ordered MgSe$_{0.2}$S$_{0.8}$ [I4/mmm]; r2SCAN; band gap pressure coefficient 26.6 meV/GPa; computed hydrostatic deformation potential of the gap (dE_g/dlnV) -2.03 eV; computed dE_g^dir/d ln V -2.06 eV; B 76.3 GPa
Cs2RbV3F12 [P-1]; r²SCAN+U; band gap pressure coefficient -33.7 meV/GPa; computed hydrostatic deformation potential of the gap (dE_g/dlnV) 1.04 eV; computed dE_g^dir/d ln V 1.02 eV; d ln M/d ln V 0.01; B 30.8 GPa
Cu$_3$Ga$_2$(SeO$_3$)$_6$ [P2$_1$/c]; r2SCAN; band gap pressure coefficient 18.0 meV/GPa; computed hydrostatic deformation potential of the gap (dE_g/dlnV) -1.04 eV; computed dE_g^dir/d ln V -1.04 eV; d ln M/d ln V 0.00; B 58.0 GPa
YCl$_4$ [C2/m]; r²SCAN+rVV10; band gap pressure coefficient 79.1 meV/GPa; computed hydrostatic deformation potential of the gap (dE_g/dlnV) -0.44 eV; B 5.5 GPa
SrHfS$_3$ [C2/m]; r2SCAN; band gap pressure coefficient -23.2 meV/GPa; computed hydrostatic deformation potential of the gap (dE_g/dlnV) 0.94 eV; computed dE_g^dir/d ln V 1.13 eV; B 40.5 GPa
CuMgP$_2$O$_7$ [P-1]; r2SCAN; band gap pressure coefficient -0.9 meV/GPa; computed hydrostatic deformation potential of the gap (dE_g/dlnV) 0.10 eV; computed dE_g^dir/d ln V -0.05 eV; d ln M/d ln V 0.04; B 116 GPa
CoAsP [P2$_1$/c]; r2SCAN; band gap pressure coefficient 0.5 meV/GPa; computed hydrostatic deformation potential of the gap (dE_g/dlnV) -0.07 eV; computed dE_g^dir/d ln V 0.26 eV; B 157 GPa
YAgF$_4$ [I4$_1$/amd]; r2SCAN; band gap pressure coefficient -0.5 meV/GPa; computed hydrostatic deformation potential of the gap (dE_g/dlnV) 0.05 eV; computed dE_g^dir/d ln V 0.05 eV; B 92.0 GPa
Rb2ThF6 [P-62m]; r2SCAN; band gap pressure coefficient 61.4 meV/GPa; computed hydrostatic deformation potential of the gap (dE_g/dlnV) -2.86 eV; computed dE_g^dir/d ln V -2.52 eV; B 46.7 GPa
Gd$_2$MoO$_3$(SeO$_3$)$_3$ [P-1]; r2SCAN; band gap pressure coefficient -2.9 meV/GPa; computed hydrostatic deformation potential of the gap (dE_g/dlnV) 0.22 eV; computed dE_g^dir/d ln V -0.02 eV; d ln M/d ln V 0.01; B 76.8 GPa
CsGe [I4$_1$/acd]; r2SCAN; band gap pressure coefficient -38.9 meV/GPa; computed hydrostatic deformation potential of the gap (dE_g/dlnV) 0.58 eV; computed dE_g^dir/d ln V 1.66 eV; B 14.9 GPa
Ba$_2$HfO$_4$ [I4/mmm]; r2SCAN; band gap pressure coefficient -6.5 meV/GPa; computed hydrostatic deformation potential of the gap (dE_g/dlnV) 0.77 eV; computed dE_g^dir/d ln V 0.32 eV; B 119 GPa